First-principles data

We ran r2SCAN on a neutral vacant Bi site in YAg9Bi2 (space group P-1) (36-atom host supercell) and found that its average outward movement of the atoms coordinating the defect site is -0.026 angstrom and its largest displacement magnitude among host-lattice atoms is 0.410 angstrom.
We ran r2SCAN on a neutral Bi vacancy in Ca2BiAs (space group P4/mmm) (32-atom cell) and found that its average outward movement of the atoms coordinating the defect site is 0.022 angstrom and its largest displacement magnitude among host-lattice atoms is 0.226 angstrom.
When a neutral Al vacancy (site 3 of 5) in Al5P4Sb (space group Cm) (50-atom cell) is calculated with HSE06, the average outward movement of the atoms coordinating the defect site is -0.472 angstrom and the largest displacement magnitude among host-lattice atoms is 1.940 angstrom.
We ran r2SCAN on neutral antisite Al on the Co sublattice in CoAl3 (space group P63/mmc) (32-atom host supercell) and found that its average outward movement of the atoms coordinating the defect site is 0.060 angstrom and its largest displacement magnitude among host-lattice atoms is 0.097 angstrom.
When a neutral Ni-on-Ge antisite (site 1 of 5) in Ti5Pt4NiGe5 (space group Cm) (45-atom cell) is calculated with r2SCAN, the average outward movement of the atoms coordinating the defect site is -0.016 angstrom and the largest displacement magnitude among host-lattice atoms is 0.105 angstrom.
When a neutral vacant Ti site (16-fold site) in Ti7Al6 (space group R-3m) (52-atom host supercell) is calculated with r2SCAN, the average outward movement of the atoms coordinating the defect site is 0.021 angstrom and the largest displacement magnitude among host-lattice atoms is 0.271 angstrom.
We ran r2SCAN on a neutral vacant Cu site (site 2 of 2) in WPd5Cu4 (space group P4/mmm) (40-atom host supercell) and found that its average outward movement of the atoms coordinating the defect site is -0.039 angstrom and its largest displacement magnitude among host-lattice atoms is 0.075 angstrom.
When neutral antisite Ti on the Ni sublattice in TiNiZnIn (space group F-43m) (32-atom host supercell) is calculated with r2SCAN, the average outward movement of the atoms coordinating the defect site is 0.086 angstrom and the largest displacement magnitude among host-lattice atoms is 0.104 angstrom.
When a neutral vacant Sr site in SrMg2Zn2In2 (space group R-3m) (49-atom host supercell) is calculated with r2SCAN, the average outward movement of the atoms coordinating the defect site is -0.015 angstrom and the largest displacement magnitude among host-lattice atoms is 0.120 angstrom.
When neutral antisite Pd on the Sn sublattice in FePd9Sn2 (space group P4/mmm) (24-atom host supercell) is calculated with r2SCAN, the average outward movement of the atoms coordinating the defect site is -0.004 angstrom and the largest displacement magnitude among host-lattice atoms is 0.042 angstrom.
We ran r2SCAN on neutral antisite Zr on the Hf sublattice in HfZrAuAg (space group P4mm) (32-atom host supercell) and found that its average outward movement of the atoms coordinating the defect site is 0.008 angstrom and its largest displacement magnitude among host-lattice atoms is 0.013 angstrom.
We ran r2SCAN on neutral antisite Ga on the In sublattice (site 1 of 3) in ordered In0.375Ga0.125Al0.5P (space group P3m1) (48-atom host supercell) and found that its average outward movement of the atoms coordinating the defect site is -0.146 angstrom and its largest displacement magnitude among host-lattice atoms is 0.179 angstrom.
When neutral antisite Ge on the Sn sublattice (site 1 of 2) in Ge2Si5C5Sn2 (space group R3m) (42-atom host supercell) is calculated with r2SCAN, the average outward movement of the atoms coordinating the defect site is -0.147 angstrom and the largest displacement magnitude among host-lattice atoms is 0.150 angstrom.
We ran r2SCAN on a neutral vacant Sb site in Ba2Zn2AsSbF2 (space group P4mm) (32-atom host supercell) and found that its average outward movement of the atoms coordinating the defect site is -0.224 angstrom and its largest displacement magnitude among host-lattice atoms is 0.227 angstrom.
We ran r2SCAN on a neutral Ru vacancy in RuAg2Zn5 (space group Fmmm) (32-atom cell) and found that its average outward movement of the atoms coordinating the defect site is -0.008 angstrom and its largest displacement magnitude among host-lattice atoms is 0.113 angstrom.
When neutral antisite Au on the Y sublattice (next to 4 Al and 3 Au) in Y4Au3Al (space group Pmm2) (32-atom host supercell) is calculated with r2SCAN, the average outward movement of the atoms coordinating the defect site is -0.235 angstrom and the largest displacement magnitude among host-lattice atoms is 0.451 angstrom.